Crystal; Space group; Case; Method; V/N [A^3/atom]
InAlAsSb; P2221; -; rev-vdW-DF2; 29.2
ZnBeS₂; P4̄m2; +3% strain applied along the [001] axis; LAK; 17.6
RuB; I41md; -; r2SCAN; 10.1
LiSb₃O₄Cl₂; Amm2; ε_biax = +3% in the (100) plane; HSE06; 17.5